First-principles data

r²SCAN gives Al on Hf's site next to interstitial Cu in monoclinic HfO2 (P21/c) (charge 0) (remark: such values missed their lab check) an initial-state ΔEB(O 1s), defective minus perfect crystal, for a single atom 1.7 Å from the defect centre (lower signed value of 2 site types there) of 0.12 eV, an initial-state O 1s core-level binding energy shift relative to the pristine crystal for an atom 1.7 Å from the defect center (higher value of 2 inequivalent site types at that distance) of 0.18 eV, an O 1s EB(defective) − EB(pristine) in the initial-state picture for an atom 2.0 Å from the defect centre of 0.06 eV, an initial-state ΔEB(O 1s), defective minus perfect crystal, for a single atom 2.6 Å from the defect centre (lower signed value of 2 site types there) of -0.65 eV, an initial-state O 1s core-level binding energy shift relative to the pristine crystal for an atom 2.6 Å from the defect center (higher value of 2 inequivalent site types at that distance) of -0.02 eV and an initial-state O 1s BE shift vs. the perfect crystal (avg. of 2 atoms, 2.8 Å from defect center) of -0.09 eV.
r²SCAN gives N on O's site next to Ti on Zr's site in monoclinic ZrO2 (P21/c) (charge -1, on the O site with 4 Zr at 2.15 to 2.27 Å) (remark: such values missed their lab check) an O 1s EB(defective) − EB(pristine) in the initial-state picture for an atom 3.2 Å from the defect centre of -0.15 eV, an initial-state O 1s BE shift vs. the perfect crystal (avg. of 2 atoms, 3.4 Å from defect center) of -0.18 eV, an O 1s EB(defective) − EB(pristine) in the initial-state picture for an atom 3.5 Å from the defect centre of -0.16 eV, an O 1s EB(defective) − EB(pristine) in the initial-state picture for an atom 3.7 Å from the defect centre of -0.15 eV and an O 1s EB(defective) − EB(pristine) in the initial-state picture for an atom 4.7 Å from the defect centre of -0.28 eV.